Calculated properties

rhombohedral HgSiN₂ in R3m, no. 160, neutral Hᵢ, 28-atom cell by TPSS (remark: doubtful: the average over energy may be far from the value at the Fermi level itself, and can even change the other way) → electronic density of states near the Fermi level (within about 0.4 eV) 0.111 states/eV per atom